Simulation summary

* HfVPd2Si4 (#123): PET-MAD-S 1.6 (machine-learned potential) bulk modulus 163 GPa
* Mn3FeRh2 (#123): r2SCAN magnetization M 2.52 μB per atom
* Cs2PbZn2S4 (#12): r2SCAN ε(0) 17.1
* CuTi2Sb2P (#8): HSE06 theoretical band gap 0.00 eV
* Sr2Mg3O5 (#71), +0.8% [001] uniaxial strain: PBEsol lowest zone-center optical phonon frequency (negative if imaginary) -100.5 1/cm, average electronic part of the relative permittivity 3.815, zero-frequency electronic refractive index (directional average) 1.953
* Ag4I3Cl (#221): vdW-DF3-opt2 shear modulus (VRH average) 12.32 GPa, Hill Young's modulus E_H 33.76 GPa, Γ-point frequency of the computational cell's topmost phonon branch 119.4 1/cm, Poisson's ratio (Voigt–Reuss–Hill average) 0.371, speed of sound (longitudinal, polycrystalline) 3.002 km/s, v_t (polycrystal) 1.360 km/s
* KRb3Ag4Se4 (#107): HSE06 (remark: without LO-TO splitting) highest phonon wavenumber at q = 0 (without LO–TO splitting) 137 1/cm
* Ta2SiGe (#10): HSE06 bulk modulus 186 GPa
* Hf3ZrSe6Te2 (#10): rVV10 V/N 27.4 Å³ per atom
* Mg4S2SeTe (#99): SCAN V/N 20.7 Å³ per atom
* Bi2AsP5S12 (Pm): r²SCAN+D3(BJ) enthalpy of formation -0.17 eV/atom
* TiF4 (#43): r²SCAN0 theoretical band gap 7.84 eV